Within r²SCAN+rVV10, the band of the rock of CH2 bonded to C and Zn (mixed with the motion of the slab's own bonds; one mode per cell) at the reacting site after the step O-SiMe3* + ZnEt2 → O-ZnEt* + SiMe3Et (earlier: SiMe3(NMe2) binds at O-H and loses NMe2 as HNMe2) on α-cristobalite SiO2(101) slab bearing 4.9 single silanols (≡Si-OH) per square nanometer of surface (1.6 nm² surface cell) (remark: such values missed their lab check in r2SCAN+rVV10; the product may have lower forms; less sure, as it couples to atoms that were held) is found to have a harmonic vibrational wavenumber ν̃ of 658 1/cm and a ν̃_harm with H replaced by ²H of 503 1/cm.